First-principles data

With HSE06+D3(BJ), we obtain for Fe2Ta2TeSe5 (Pm) (remark: not the ground state) a computed band gap Eg of 0.00 eV.

Calculations on GaHBr (C2/m, #12) with DFT-HSE06 (remark: doubtful: it includes the strain energy of another functional's geometry) yield a formation energy of -0.37 eV atom⁻¹.

With DFT-PBEsol, we obtain for ordered CuTlS0.5Te1.5 (C2, #5) an average volume per atom of 28.2 Å^3/atom.

Calculations on Zr2Mo2C3Si (Imm2, #44) with r2SCAN+SOC yield a density of states N(E) averaged over approximately EF ± 0.2 eV of 0.519 states/eV per atom.

Calculations on In7PAs6 (R3m, #160) (at 6 GPa) with HISS+SOC yield a computed Eg^dir of 1.275 eV.

With DFT-r2SCAN, we obtain for PtPd2 (P-3m1) (+2% biaxial strain in the (0001) plane) a density of states N(E) averaged over approximately EF ± 0.2 eV of 1.842 states/eV per atom, a mean carrier speed at the Fermi energy of 3.093 10⁵ m/s, a strain energy of 10.96 meV/atom and a direction-averaged in-plane stress σip (positive for tension) of 5.570 GPa.

Calculations on Ga3BNAs3 (Amm2, #38) with PET-OMAD-S (machine-learned potential) yield a lowest optical phonon frequency at Γ (imaginary shown as negative) of 78.63 cm-1.

Calculations on Nb2RuNi (P4/mmm, #123) (with the lattice vectors of W2RuNi) with DFT-r2SCAN yield a density of states N(E) averaged over approximately EF ± 0.2 eV of 0.770 states/eV per atom, a mean carrier speed at the Fermi energy of 5.733 10⁵ m/s and a largest local spin magnetic moment μ_spin of 0.000 Bohr magnetons.